DFT results

When Hg₂Cd₄SeTe₅ in P3m1 is calculated with SOGGA, the computed Eg is 0.00 eV.
When Co7Cu in Fm-3m is calculated with GGA-PBEsol, the compression modulus is 238 GPa.